Formula; System; Method; Remark; Energy of the proposed path's top less that on the clean surface, both relative to the gas [eV]
the reaction Cu(Me-amd)* → Cu(CH3NC(CH3)NCH2)* + H* on Al-terminated θ-CuAl2(001) precovered with 15.7 Al per nm²; 1.46 nm² cell, Me-amd: N,N'-dimethylacetamidinate; RPBE//rev-vdW-DF2; "the surface itself rearranges; the clean surface was searched harder than the layer; no saddle was found on the path; the clean surface's value is doubtful"; 0.08
surface reaction O2(a) → 2 O(a) on iridium (211) precovered with 1.6 MeCp per square nanometre; 1.82 nm² cell; rev-vdW-DF2; "this method missed its lab check on clean surfaces' barriers; no saddle was found on the path; the clean surface's value is doubtful; the clean surface's cell may differ in width"; -0.10
reaction Ni(CH2CHCH2)(Cp)* → Ni(Cp)* + CH2CHCH2* on Ni-terminated δ-Ni2Si(100) (axes b < a < c) precovered with 1.9 CH2CHCH2 per nm²; 1.05 nm² cell; RPBE//rev-vdW-DF2; "the layer rearranges into a higher form than its reference, and a lower one may exist; no saddle was found on the path; it binds differently on the clean surface; the clean surface's value is doubtful"; 2.05
the reaction AlH3(N(CH3)3)* → AlH3* + N(CH3)3* on Al/Ni-terminated NiAl(110) precovered with 3.2 PF3 per nm²; 0.94 nm² cell; rev-vdW-DF2; "this method missed its lab check on clean surfaces' barriers; no saddle was found on the path; the clean surface's value is doubtful"; 0.05
reaction Ni(CH2CHCH2)2* → Ni(CH2CHCH2)* + CH2CHCH2* on the Ni/Si termination of NiSi(111) precovered by N(CH3)2 at 2.6 per nm²; 1.16 nm² cell; optB88-vdW//rev-vdW-DF2; "the same calculation in rev-vdW-DF2 missed its lab check on clean surfaces' barriers; the layer rearranges into a higher form than its reference, and a lower one may exist; no saddle was found on the path; it binds differently on the clean surface"; 1.30
reaction Al(CH3)3* → Al(CH3)2* + CH3* on Al/Ir-terminated IrAl(110) precovered with 7.8 CH3 per nm²; 1.02 nm² cell; optB88-vdW//rev-vdW-DF2; "the same calculation in rev-vdW-DF2 missed its lab check on clean surfaces' barriers; the surface itself rearranges; the layer rearranges into a higher form than its reference, and a lower one may exist; the clean surface was searched harder than the layer; getting through the layer probably has a higher barrier; no saddle was found on the path; it binds differently on the clean surface; the clean surface's value is doubtful"; 2.99